First-principles data

r2SCAN+rVV10 gives SmAsTe(102) surface [Pnma] a surface energy of 0.92 J/m².
PBEsol predicts that sulvanite-type Cu$_{3}$NbTe$_{4}$ (temperature: 300) has a lattice thermal conductivity in its best direction at 300 K by the Boltzmann equation in PBEsol of 5.53 W/(m K), a mean lattice thermal conductivity with one isotope of each element at 300 K by the Boltzmann equation in PBEsol of 5.64 W/(m K), a share of the heat-carrying phonons' scattering that is by four-phonon collisions at 300 K by the Boltzmann equation in PBEsol of 10.4 %, a free path beyond which half of the heat is carried at 300 K by the Boltzmann equation in PBEsol of 78.1 nm, a lattice thermal conductivity along a at 300 K by the Boltzmann equation in PBEsol of 5.53 W/(m K) and a lattice thermal conductivity along b at 300 K by the Boltzmann equation in PBEsol of 5.53 W/(m K).
an optimally tuned hybrid (PBE-based) predicts that stannite Cu$_{2}$CdSiTe$_{4}$ has a tuned share of exact exchange at short range of 31.4 % and a spread of the Wannier function that it's tuned on of 3.48 Å².
r2SCAN+rVV10 gives LiZrS$_{2}$ [R$\bar{3}$m] a bulk modulus of 70 GPa.
Kwant, on bands from HSE06 with spin-orbit coupling predicts that ZnBe2Te3 [Cc] (remark: or more, for an indirect gap, without phonons) has a tunnelling resistance at zero bias of 5 log₁₀ of Ω cm².
AMSET (on r2SCAN's bands) predicts that Sb$_{2}$Se$_{3}$ [Pnma] has a mobility of electrons in the photodiode of 29.6 cm²/(V s) and a mobility of holes in the photodiode of 19.8 cm²/(V s).
Boltzmann equation in r2SCAN+U gives beta-CrPO$_{4}$ [Cmcm] a share of the lattice thermal conductivity that is tunnelling between modes at 300 K by the Boltzmann equation in r2SCAN+U of 0.70 % and a mean width of the phonons, as a share of their frequency, in r2SCAN+U at 300 K of 0.7 %.
r2SCAN gives SrMgBi$_{2}$(105) surface [I4/mmm] a surface energy of 0.50 J/m².
r2SCAN+rVV10 gives Bi$_{2}$Ge$_{2}$Se$_{5}$ [P$\bar{3}$m1] a volume of 25.9 Å³ per atom.
r2SCAN predicts that Pd$_{6}$Si(310) surface [Cmcm] has a work function of 4.96 eV.
HSE06 predicts that Cd3Ga2Te6 [C2] has a computed least direct gap of 1.50 eV, a computed band gap with spin-orbit coupling of 1.22 eV, a density of 5.55 g/cm³ and an energy above competing phases of 19 meV/atom.
r2SCAN predicts that Ti$_{5}$Mo$_{3}$ [R$\bar{3}$m] (remark: the magnetic order is undecided) has a largest atomic moment of 0.23 μB, a magnetisation of 0.10 T, a size of the spin polarisation at Fermi level of 1 % and a lead of parallel spins over the best other order of 0.0 meV per magnetic atom.